Calculated properties

Crystal	System	Method	Remark	Result
clean Cu(111) surface	reaction [C4H7O2]* + HfCp(NMe2)3 → NMe2* + [C4H7O2]Hf(C5H5)(NMe2)2* (HfCp(NMe2)3 = (cyclopentadienyl)tris(dimethylamido)hafnium) at a full inhibitor layer of butanoic acid (bound by nPrCOOH → C4H7O2* + ½ H2; 6.1 per nm²), surface cell area 1.48 nm², p = 10 Pa	transition-state theory on rev-vdW-DF2//r2SCAN+rVV10	not checked against measurements; a surface atom is drawn up, over an unknown barrier; from a constrained structure, not a true saddle; with estimated vibrations	log k (base 10, k in s⁻¹) for the surface reaction from the adsorbed state at 250 °C -43.7
clean TiN(100)	MoO2Cl2 adsorbed on a full inhibitor layer of 1-octanethiol (bound by OctSH → C8H17S* + ½ H2; 5.6 per nm²), less one molecule per cell,, slab cell with a surface area of 1.78 nm²	r2SCAN+rVV10	not checked against measurements; the adsorbed precursor has a lower state, perhaps behind a barrier; the reference layer relaxed to a lower form	molecular ΔE_ads (negative for binding) -0.44 eV
a-SiO2 slab with 4.1 surface OH per nm²	reaction [C6H5O]* + Ru(EtCp)2 → EtCp* + [C6H5O]Ru(EtCp) (Ru(EtCp)2 = bis(ethylcyclopentadienyl)ruthenium) at a full inhibitor layer of phenol (bound by phenol + OH* → C6H5O* + H2O; 4.1 per nm²), surface cell area 1.45 nm², p = 10 Pa	transition-state theory on HSE06-D3(BJ)//r2SCAN+rVV10	not checked against measurements; from a constrained structure, not a true saddle; one patch of a glass that a learned potential made; the slab has a lower form; with estimated vibrations	Arrhenius E_a of the reaction from the adsorbed state at 250 °C 6.09 eV; log k (base 10, k in s⁻¹) for the surface reaction from the adsorbed state at 250 °C -47.6; decadic logarithm of the reaction probability per incident molecule at 250 °C -57.9
clean Ru(0001) surface	tricarbonyl(trimethylenemethane)ruthenium adsorbed on a full inhibitor layer of pinacolborane (bound by HBpin → BC6H12O2* + ½ H2; 2.5 per nm²), surface cell area 1.57 nm², p = 10 Pa	transition-state theory on optB88-vdW//r2SCAN+rVV10	not checked against measurements; with estimated vibrations	log10(equilibrium coverage) of the molecularly adsorbed species at 250 °C, as a fraction of sites and with reactions neglected -9.3
bare W(110)	tris(cyclopentadienyl)lanthanum adsorbed on a full inhibitor layer of aniline (bound by aniline → C6H6N* + ½ H2; 2.7 per nm²), 1.48 nm² cell	rev-vdW-DF2//r2SCAN+rVV10	not checked against measurements	molecular ΔE_ads (negative for binding) -0.99 eV
amorphous HfO2 with 6.7 OH per nm²	(cyclopentadienyl)tris(dimethylamido)hafnium adsorbed on a full inhibitor layer of trimethoxy(phenyl)silane (bound by SiPh(OMe)3 + H* → SiC8H11O2* + CH4O; 2.5 per nm²), 1.19 nm² cell	transition-state theory on rev-vdW-DF2//r2SCAN+rVV10	not checked against measurements; one patch of a glass that a learned potential made; with estimated vibrations	log10(k_des/s⁻¹) for molecular desorption at 150 °C 11.8
amorphous Si3N4 with 4.3 NH2 and 4.3 NH per nm²	triisobutylaluminium adsorbed, 2.33 nm² cell	r2SCAN+rVV10	one patch of a glass that a learned potential made; the slab has a lower form	adsorption-induced dipole moment per cell, positive if its positive end points away from the surface -0.79 e Å; ΔE_ZPE of adsorption 0.05 eV; harmonic-limit adsorption entropy at 250 °C, 1 bar -229 J/(mol K)
clean Mo(110) surface	tris(tert-butoxy)(hydroxy)silane adsorbed on a full inhibitor layer of (dimethylamino)trimethylsilane (bound by SiMe3(NMe2) → SiC5H14N* + ½ H2; 2.0 per nm²), slab cell with a surface area of 1.54 nm²	r2SCAN+rVV10	not checked against measurements	molecular ΔE_ads (negative for binding) -0.75 eV